DFT results

LaInO3(100) (Pnma) covered by NiAl(110) (Pm-3m) | r²SCAN+rVV10 with HSE06 band edges (remark: this method failed a lab check: a barrier's change between two metals on one substrate) | electron injection barrier: 1.23 eV | hole injection barrier: 3.12 eV
ScGe on Si(001) | r²SCAN with HSE06 band edges | electron injection barrier: 0.04 eV | hole injection barrier: 1.08 eV
amorphous Ti0.9Mg0.1O1.9 on InP | r²SCAN with hybrid band edges (remark: a learned potential made the glass; this method failed its lab check) | conduction-band offset ΔEc (Ti0.9Mg0.1O1.9 relative to InP): 1.153 eV | valence-band offset ΔEv (hole barrier): 2.168 eV
film of TaAl3 on Si(111) | r²SCAN with HSE06 band edges (remark: this method failed its lab check) | electron injection barrier: 0.57 eV | hole injection barrier: 0.55 eV
film of Lu3Si5 on 3C-SiC(001) | r²SCAN with HSE06 band edges (remark: this method failed its lab check) | electron injection barrier: 0.19 eV | hole injection barrier: 2.03 eV
Pt(111)/SnO2(100) stack | r²SCAN+rVV10 with HSE06 band edges | electron injection barrier: 0.49 eV
ScRh on β-Ga2O3(001) | r²SCAN with HSE06 band edges (remark: this method failed its lab check) | electron injection barrier: -0.15 eV | hole injection barrier: 4.34 eV
ScAlO3(001) (Pnma) covered by Cu2GeTe3(010) (Imm2) | r²SCAN+rVV10 with HSE06 band edges (remark: this method failed a lab check: a barrier's change between two metals on one substrate) | electron injection barrier: 3.19 eV | hole injection barrier: 3.35 eV